crystal, symmetry, functional, mixing energy relative to Cd2PbO4 and Mg2PbO4 in the Fd-3m structure [meV/atom]
MgCdPbO4, Imma, MACE-MPA-0 (machine-learned potential), 29.12